formula, symmetry, method, remark, result
monoclinic ZnCdGa4O8, C2/m, MACE-MPA-0 (machine-learned potential), -, mean atomic volume 11.3 Å^3/atom
tetragonal Rh2CuAl4, P4/mmm, PET-MAD-S 1.6 (machine-learned potential), -, B_0 139 GPa
orthorhombic Cu2SiSe3, Imm2, HSEsol, -, mean atomic volume 20.3 Å^3/atom
monoclinic LuIn4GaN6, C2/m, PET-OMAD-S (machine-learned potential), without LO-TO splitting, highest optical phonon frequency at Γ 577 cm⁻¹